Computed values

Ta5Si3N in P63/mcm, #193 was studied in r2SCAN+rVV10, where its W_adh with MgO(001) (DFT, r²SCAN+rVV10) equals 1.14 J m⁻² and its wetting ratio with the (001) surface of MgO calculated using r2SCAN with rVV10 nonlocal correlation equals 0.22.
CoNi2 in Cmcm was studied in r2SCAN+rVV10, where its W_adh with MgO(001) (DFT, r²SCAN+rVV10) equals 1.05 J m⁻², its r2SCAN+rVV10 interface energy with MgO(001) equals 2.77 J m⁻² and its wetting ratio with the (001) surface of MgO calculated using r2SCAN with rVV10 nonlocal correlation equals 0.21.
Within r2SCAN+rVV10, IrSb (iridium antimonide) in P63/mmc, #194 is found to have a W_adh with MgO(001) (DFT, r²SCAN+rVV10) of 0.37 J m⁻².
Sc5GeTe5 in C2/m, #12 was studied in r2SCAN+rVV10, where its W_adh with MgO(001) (DFT, r²SCAN+rVV10) equals 0.61 J m⁻².
TaRu in P4/mmm was studied in r2SCAN+rVV10, where its W_adh with MgO(001) (DFT, r²SCAN+rVV10) equals 2.51 J m⁻² and its wetting ratio with the (001) surface of MgO calculated using r2SCAN with rVV10 nonlocal correlation equals 0.37.
Within r2SCAN+rVV10, Sc2ZrTe4 in C2/m is found to have a W_adh with MgO(001) (DFT, r²SCAN+rVV10) of 0.39 J m⁻², a r2SCAN+rVV10 interface energy with MgO(001) of 1.24 J m⁻² and a wetting ratio with the (001) surface of MgO calculated using r2SCAN with rVV10 nonlocal correlation of 0.53.
TaSiAs in P4/nmm, #129 was studied in r2SCAN+rVV10, where its W_adh with MgO(001) (DFT, r²SCAN+rVV10) equals 0.44 J m⁻².